Calculations on hexagonal YMgAl in P-62m with r²SCAN yield an a-axis resistivity at 300 K of 55 μΩ-cm and a resistivity parallel to c at 300 K of 21 μΩ-cm.
Calculations on hexagonal Nb3AlC2 in P63/mmc with r²SCAN yield an a-axis resistivity at 300 K of 50 μΩ-cm and a resistivity parallel to c at 300 K of 84 μΩ-cm.
Calculations on Pt5InSi in P4/mmm with PBEsol + spin-orbit coupling yield an a-axis resistivity at 300 K of 20 μΩ-cm and a resistivity parallel to c at 300 K of 35 μΩ-cm.
Calculations on hexagonal ThNiIn in P-62m with r²SCAN yield an a-axis resistivity at 300 K of 70 μΩ-cm and a resistivity parallel to c at 300 K of 38 μΩ-cm.
Calculations on orthorhombic LaPdGe2 in Cmcm with r²SCAN yield an a-axis resistivity at 300 K of 23 μΩ-cm, an electrical resistivity along the b axis at 300 K of 65 μΩ-cm and a resistivity parallel to c at 300 K of 24 μΩ-cm.
With r²SCAN, we obtain for Y3Pd2AgIn3 in P-62m an a-axis resistivity at 300 K of 54 μΩ-cm and a resistivity parallel to c at 300 K of 21 μΩ-cm.
Calculations on orthorhombic Sr3Rh8B6 in Fmmm with r²SCAN yield an a-axis resistivity at 300 K of 22 μΩ-cm, an electrical resistivity along the b axis at 300 K of 20 μΩ-cm and a resistivity parallel to c at 300 K of 31 μΩ-cm.
Calculations on tetragonal NiIrZn2 in P4/mmm with PBEsol + spin-orbit coupling yield an a-axis resistivity at 300 K of 5.4 μΩ-cm and a resistivity parallel to c at 300 K of 7.8 μΩ-cm.
Calculations on EuGa2Al2 in I4/mmm with GGA-PBEsol yield an a-axis resistivity at 300 K of 18 μΩ-cm and a resistivity parallel to c at 300 K of 27 μΩ-cm.
Calculations on MnFeCo2 in P4/mmm with GGA-PBEsol yield an a-axis resistivity at 300 K of 7.8 μΩ-cm and a resistivity parallel to c at 300 K of 6.8 μΩ-cm.
With PBEsol + spin-orbit coupling, we obtain for orthorhombic PtSi2 in Pnnm an a-axis resistivity at 300 K of 33 μΩ-cm, an electrical resistivity along the b axis at 300 K of 17 μΩ-cm and a resistivity parallel to c at 300 K of 49 μΩ-cm.
Calculations on rhombohedral Y3MgRh4 in R-3m with r²SCAN yield an a-axis resistivity at 300 K of 6.1 μΩ-cm and a resistivity parallel to c at 300 K of 5.7 μΩ-cm.
Calculations on La3Pt2CuIn3 in P-62m with r²SCAN yield an a-axis resistivity at 300 K of 77 μΩ-cm and a resistivity parallel to c at 300 K of 22 μΩ-cm.
With PBEsol + spin-orbit coupling, we obtain for Ti3SnC2 MAX phase in P63/mmc an a-axis resistivity at 300 K of 13 μΩ-cm and a resistivity parallel to c at 300 K of 20 μΩ-cm.
With r²SCAN, we obtain for Sc3NiPd2 in P4/mmm an a-axis resistivity at 300 K of 11 μΩ-cm and a resistivity parallel to c at 300 K of 12 μΩ-cm.
Calculations on TaMo3 in Immm with r²SCAN yield an a-axis resistivity at 300 K of 4.5 μΩ-cm, an electrical resistivity along the b axis at 300 K of 4.3 μΩ-cm and a resistivity parallel to c at 300 K of 5.3 μΩ-cm.
With PBEsol + spin-orbit coupling, we obtain for tetragonal Mg2Pt5B in I4mm an a-axis resistivity at 300 K of 16 μΩ-cm and a resistivity parallel to c at 300 K of 20 μΩ-cm.
With r²SCAN, we obtain for hexagonal PrRh3B2 in P6/mmm an a-axis resistivity at 300 K of 85 μΩ-cm and a resistivity parallel to c at 300 K of 17 μΩ-cm.
Calculations on tetragonal TaGa2Al in I-4m2 with r²SCAN yield an a-axis resistivity at 300 K of 24 μΩ-cm and a resistivity parallel to c at 300 K of 36 μΩ-cm.
Calculations on Y4ZnTe3 in Cmmm with r²SCAN yield an a-axis resistivity at 300 K of 37 μΩ-cm, an electrical resistivity along the b axis at 300 K of 39 μΩ-cm and a resistivity parallel to c at 300 K of 51 μΩ-cm.
With r²SCAN, we obtain for YRh2GeSi in I4mm an a-axis resistivity at 300 K of 33 μΩ-cm and a resistivity parallel to c at 300 K of 15 μΩ-cm.
Calculations on tetragonal ScHfN2 in P4/mmm with r²SCAN yield an a-axis resistivity at 300 K of 10 μΩ-cm and a resistivity parallel to c at 300 K of 9.6 μΩ-cm.
Calculations on orthorhombic Ca5YZn6 in Cmmm with r²SCAN yield an a-axis resistivity at 300 K of 24 μΩ-cm, an electrical resistivity along the b axis at 300 K of 25 μΩ-cm and a resistivity parallel to c at 300 K of 27 μΩ-cm.
With r²SCAN, we obtain for trigonal La3As2Te in P-3m1 an a-axis resistivity at 300 K of 20 μΩ-cm and a resistivity parallel to c at 300 K of 52 μΩ-cm.
Calculations on tetragonal TiPdPtAu in I-4m2 with PBEsol + spin-orbit coupling yield an a-axis resistivity at 300 K of 14 μΩ-cm and a resistivity parallel to c at 300 K of 7.7 μΩ-cm.
Calculations on Zr3Cu4Ge2 in P-62m with r²SCAN yield an a-axis resistivity at 300 K of 80 μΩ-cm and a resistivity parallel to c at 300 K of 73 μΩ-cm.
With r²SCAN, we obtain for orthorhombic V3CP in Cmcm an a-axis resistivity at 300 K of 57 μΩ-cm, an electrical resistivity along the b axis at 300 K of 93 μΩ-cm and a resistivity parallel to c at 300 K of 35 μΩ-cm.
Calculations on MoSi2-type Hf2Cu in I4/mmm with r²SCAN yield an a-axis resistivity at 300 K of 28 μΩ-cm and a resistivity parallel to c at 300 K of 39 μΩ-cm.
Calculations on tetragonal Pt5InAs in P4/mmm with PBEsol + spin-orbit coupling yield an a-axis resistivity at 300 K of 20 μΩ-cm and a resistivity parallel to c at 300 K of 12 μΩ-cm.
With GGA-PBEsol, we obtain for tetragonal Mn2RuSn in I-4m2 an a-axis resistivity at 300 K of 48 μΩ-cm and a resistivity parallel to c at 300 K of 28 μΩ-cm.
With PBEsol + spin-orbit coupling, we obtain for orthorhombic Ba2PtIrN2 in Pmmm an a-axis resistivity at 300 K of 3.9 μΩ-cm, an electrical resistivity along the b axis at 300 K of 4.2 μΩ-cm and a resistivity parallel to c at 300 K of 84 μΩ-cm.
Calculations on Hf in P63/mmc with PBEsol + spin-orbit coupling yield an a-axis resistivity at 300 K of 56 μΩ-cm and a resistivity parallel to c at 300 K of 62 μΩ-cm. In experiments on Hf (hexagonal, P63/mmc), the resistivity is 32 μΩ cm (single crystal, in the basal plane, 273 K) and the resistivity is 32.7 μΩ cm (single crystal, along c, 273 K).